DFT results

SiO adsorbed on Ru/Si-terminated CsCl-type RuSi(110) / rev-vdW-DF2 (remark: this method missed its lab check; a pose that displaces a surface atom is lower) / chemisorption or physisorption energy (negative if bound): -1.98 eV / reaction energy to form it from the gases H$_{2}$O, SiH$_{4}$ and H$_{2}$: -0.67 eV
zinc-blende SiGe (F$\bar{4}$3m), $\mathrm{Cu_{i}}$, alloy with ordered site occupancies, energetically preferred defect structure taken separately for each charge / HSE (remark: not checked against measurements) / diagonal component of the isotropic elastic dipole tensor, P$_{11}$ = P$_{22}$ = P$_{33}$ (charge state 0, positive for lattice expansion): 3.9 eV
free-standing Al$_{2}$O$_{3}$(100) (θ parent phase, C2/m, thickness of 3 cation layers), indices based on a 11.8 × 2.9 × 5.6 Å unit cell, bare surfaces / HSE06 on r²SCAN+rVV10 geometries (remark: not checked against measurements; the k-mesh can miss a band edge) / ionisation potential referenced to the higher of the two faces' vacuum levels: 9.34 eV / ionization energy of the surface with the lower vacuum level: 6.65 eV / higher-vacuum-level-side electron affinity: 4.46 eV / electron affinity E$_{ea}$ of the termination with the lower vacuum energy: 1.77 eV / calculated band gap (counting any surface states): 4.88 eV
N dopant at the O site of amorphous In-Ga-O with cation ratio In:Ga = 1:2, on a host O site, original nearest neighbours Ga (1.84 Å), Ga (1.88 Å) and In (2.17 Å) / DD-PBE0 (remark: a learned potential made the glass; not checked against measurements, and a related check on crystals missed; a single hole may be bound too weakly; one site in one model; includes a lasting rearrangement of the glass) / effective U of the defect: -0.10 eV
monoclinic hafnium oxide (P2$_{1}$/c), $\mathrm{Mg_{Hf}}$, charge 0, C1 symmetry, local vibrational mode: the only one, mainly a stretch of O-O / r²SCAN (remark: may lie within the host's longitudinal optical band) / proportion of the vibrational mode's kinetic energy localised on the oxygen of the defect: 0.51 / fractional contribution to the kinetic energy of the mode from one oxygen atom located 1.49 Å from the defect oxygen: 0.49
amorphous Si3N4 with 4.3 NH2 and 4.3 NH per nm², benzoic acid adsorbed, 1.16 nm² cell / ωB97M-V//r²SCAN+rVV10 (remark: not checked against measurements; one patch of a glass that a learned potential made; the slab has a lower form) / molecular adsorption energy, E(surface + molecule) − E(surface) − E(molecule): -1.13 eV
Si3Ge (P-4m2) with N on 2.08% of the Si sites (7.5×10²⁰ cm⁻³), ordered alloy, periodic array of neutral dopants, site beside 4 Si, at the undoped r2SCAN lattice, second-lowest competing form, moved to the site beside 2 Si and 2 Ge, site symmetry mm2 / r²SCAN (remark: not checked against measurements) / energy relative to the preferred form with site symmetry m: 0.37 eV / mean N nearest-neighbour bond length: 2.094 angstrom / d$_{min}$(N–NN): 1.938 angstrom / longest N nearest-neighbor bond length: 2.250 angstrom / distance of N from the ideal lattice position: 0.11 angstrom
α-quartz silica, $\mathrm{O_{i}}$-$\mathrm{O_{i}}$ associate, lowest-energy configuration for each charge state / HSE (remark: not checked against measurements) / ΔE$_{form}$ at ε$_{vol}$ = -1.5% (hydrostatic), q = -2, E$_{F}$ at VBM: 115 meV / ΔE$_{form}$ at ε$_{vol}$ = +1.5% (hydrostatic), q = -2, E$_{F}$ at VBM: -115 meV / E$_{form}$(ε$_{biax}$ = -2%) − E$_{form}$(ε$_{biax}$ = 0), (001) plane, q = -2, E$_{F}$ = E$_{V}$: 320 meV / E$_{form}$(ε$_{biax}$ = +2%) − E$_{form}$(ε$_{biax}$ = 0), (001) plane, q = -2, E$_{F}$ = E$_{V}$: -334 meV / ΔE$_{form}$ (-1% strain, uniaxial stress ∥ [100], q = -2, E$_{F}$ at VBM, most stable orientation): 47 meV / ΔE$_{form}$ (+1% strain, uniaxial stress ∥ [100], q = -2, E$_{F}$ at VBM, most stable orientation): -132 meV
4H-silicon carbide, $\mathrm{Ba_{Si}}$, 4H, Si(k) site, q = -2, free-carrier scattering neglected, directionally averaged / PBEsol (partly with r²SCAN force constants) + T-matrix and Boltzmann transport (remark: the same calculation in r2SCAN missed its lab check on dopants that give free carriers; the defect's scattering is probably a little low; rough, as it's largely extrapolated to long waves; from a small supercell, whose images affect the defect strongly) / phonon heat conductivity for 1 × 10²¹ defects per cubic centimeter at 300 K: 33.5 W/m-K
pristine TiN(100), reaction Ru(EtCp)2 → C14H17Ru* + H* (by C-H scission, on the surface's metal atoms; Ru(EtCp)2 = bis(ethylcyclopentadienyl)ruthenium) at a full inhibitor layer of trimethoxy(propyl)silane (bound by Si(nPr)(OMe)3 → SiC5H13O2* + CH3O*; 1.7 per nm²), less one molecule per cell,, 1.78 nm² periodic slab, gas held at 10 Pa / transition-state theory on optB88-vdW//r²SCAN+rVV10 (remark: not checked against measurements; a higher saddle may lie on the way; from a constrained structure, not a true saddle; its electronic state is in doubt; other bonds change too; with estimated vibrations) / Arrhenius activation energy referenced to the adsorbed state at 250 °C: 1.09 eV / decadic logarithm of the rate coefficient in s⁻¹ for reaction out of the adsorbed state at 250 °C: 3.0 / common logarithm of the rate coefficient for the reverse process (per second) at 250 °C: 12.9 / log10 of the reaction probability at 250 °C: -5.3
Bi-substituted 3C-SiC (F-43m) at a doping level of 3.0×10²¹ atoms/cm³ (6.25% of Si lattice positions), periodically doped with neutral impurities, r2SCAN cell parameters from before doping, excluding SOC / TASK on r²SCAN geometries (remark: not checked against measurements) / Fermi level referenced to the CBM in the charged, jellium-compensated undoped cell with as many conduction electrons: 1.040 eV
diamond cubic silicon (Fd$\bar{3}$m), $\mathrm{Au_{Si}}$, net charge +1 e / r²SCAN + T-matrix (remark: not checked against measurements; rough, as its electronic state depends on the k-points; rough, as an atom is too loosely held to be harmonic; sensitive to a small gap between the defect's levels) / frequency of resonant phonon scattering: 0.98 THz